First-principles data

## Ta3Nb3CN2 in P3m1
HSE06 results
calculated band gap: 0.00 eV

## ordered AlSb0.5As0.5 in P4/mmm
r²SCAN results
lattice constant a: 3.914 Å
lattice constant c: 5.487 Å
density: 4.952 g/cm³
mean distance to the nearest neighbour: 2.744 Å
shortest distance from Al to its first shell of neighbours: 2.744 Å
longest distance from Al to its first shell of neighbours: 2.767 Å

## WTaS2Se2 in P3m1
r2SCAN+D3(BJ) results
density of states within about 0.2 eV of the Fermi level: 0.417 states/eV per atom

## AgPt8 in I4/mmm
r²SCAN results
lowest optical phonon at the zone centre (negative if imaginary): 92.03 cm⁻¹

## Co2PdSi2 in P4/mbm
r2SCAN+rVV10 results
density of states within about 0.2 eV of the Fermi level: 0.510 states/eV per atom

## Ba5SrB2P2O6 in P-6m2
MS-PBEl results
calculated band gap: 2.11 eV

## Nb6CN5 in Amm2
r²SCAN results
volume: 11.6 Å³ per atom

## ZnCsSb in R3m
PBEsol results
calculated smallest direct gap: 0.540 eV

## La2PtPdP2 in P-6m2, -2% biaxial strain in the (0001) plane
HSE06 results
density of states within about 0.2 eV of the Fermi level: 0.256 states/eV per atom
mean in-plane stress, positive in tension: -5.147 GPa

## Ti2Pt2TlSb in I-42d
LDA results
calculated band gap: 0.69 eV

## CuSrN in P4_2/mmc
MACE-MPA-0 (machine-learned potential) results
bulk modulus: 78 GPa

## W2Ba3O9 in R-3m
r²SCAN results
energy of formation: -2.92 eV per atom